DFT results

| Crystal | Space group | Case | Functional | Remark | Result |
|---|---|---|---|---|---|
| TiAl<sub>2</sub>Ge | #139 | - | DFT-LDA | - | volume 15 Å³/atom |
| Cu<sub>2</sub>GaO<sub>4</sub> | #141 | - | r2SCAN meta-GGA | - | volume 10 Å³/atom |
| V<sub>2</sub>Mo<sub>2</sub>C<sub>3</sub> | #12 | - | r2SCAN meta-GGA | - | net moment 0.0 μB/atom |
| Ba<sub>9</sub>Sc<sub>2</sub>Hf<sub>6</sub>O<sub>23</sub>F<sub>2</sub> | #119 | - | r2SCAN meta-GGA | - | net moment 0.0 μB/atom |
| Ca<sub>3</sub>La<sub>3</sub>Cu<sub>16</sub>Al<sub>7</sub> | #160 | - | r2SCAN meta-GGA | - | energy of formation -0.3 eV/atom |
| KSc4As3Te2 | R-3m | - | r2SCAN meta-GGA | - | volume 25 Å³/atom |
| CsNi<sub>2</sub>SiO<sub>3</sub>(AsO<sub>4</sub>) | #148 | - | HSE06 hybrid DFT | - | volume 13 Å³/atom |
| Ca<sub>3</sub>Si<sub>2</sub>Te<sub>6</sub> | #163 | - | r2SCAN meta-GGA | - | density 4.13 g/cm³; energy above competing phases 30 meV/atom; cohesive energy 3.73 eV/atom |
| LaNi<sub>4</sub>Ru | #65 | double counting: fixed, kelvin: 600 | r2SCAN+DMFT at 600 K with a fixed double counting | - | magnetic ions' share of the states at the poorer edge of the gap by DMFT, taken as 0 if there is no gap or a wide band sets it 0.00 % |
| ThTaMoO<sub>6</sub> | #33 | - | r2SCAN+U+rVV10 | - | energy of formation -3.2 eV/atom |
| Mo3As5Te2 | I4/mmm | interstitial H | a hydrogen-like model (on r2SCAN+rVV10's band mass) | a hydrogen-like estimate | defect's donor level, below the conduction-band bottom 0.01 eV; defect's deepest level, from the nearer band edge 0.01 eV |
| BaCd<sub>4</sub>Al<sub>12</sub>Se<sub>9</sub>S<sub>12</sub> | #31 | - | r2SCAN+rVV10 | - | volume 24 Å³/atom |
| CaO<sub>2</sub> | #15 | - | HSE06 hybrid DFT | - | volume 13 Å³/atom |
| ordered Mg<sub>0.5</sub>Zn<sub>0.5</sub>CN<sub>2</sub> | #24 | - | r2SCAN+rVV10 | - | energy of formation -0.4 eV/atom |
| NaBi<sub>7</sub>Sc<sub>8</sub>(BO<sub>3</sub>)<sub>16</sub> | #148 | - | r2SCANh | - | density 5.16 g/cm³; energy above competing phases 31 meV/atom |
| Nd10SiO4(AsO4)9 | I-4 | - | r2SCAN meta-GGA | - | energy above competing phases 21 meV/atom; states at Fermi level 0.06 per eV per atom |